First-principles data

Task: estimate the r2SCAN+rVV10 result for SiAsS (P-1) (at T = 300 K).
Answer: phonon frequency at which cumulative κ_lat reaches 50% of the total 52 cm⁻¹ and phonon frequency at which cumulative κ_lat reaches 90% of the total 147 cm⁻¹

Task: estimate the r2SCAN+rVV10 result for GeP (R3m) (at T = 600 K).
Answer: phonon frequency at which cumulative κ_lat reaches 50% of the total 82 cm⁻¹ and phonon frequency at which cumulative κ_lat reaches 90% of the total 143 cm⁻¹